GGA-PBEsol run on Mo₂WN₃ (P3̄m1), -3% axial strain in the [11̄00] direction finished: V/N = 9.7 Å^3/atom
SevenNet-l3i5 (machine-learned potential) run on Al₂ScLaO₆ (Fm3̄m) finished: shear modulus (VRH average) = 114.0 GPa, Young's modulus (Voigt–Reuss–Hill average) = 288.5 GPa, elastic constant C11 = 325.5 GPa, elastic constant C12 = 144.9 GPa, elastic constant C44 = 133.2 GPa, Poisson's ratio νH in the Hill approximation = 0.266
GGA-PBEsol run on Ga₅InN₆ (Cm), ε_biax = -1.5% in the (001) plane finished: V/N = 11.8 Å^3/atom
SevenNet-0 (machine-learned potential) run on TiMgO₃ (R3̄c) finished: formation energy = -2.88 eV atom⁻¹ [experiment: TiMgO3 (geikelite, R-3): formation enthalpy -1572.8 kJ/mol (298.15 K)]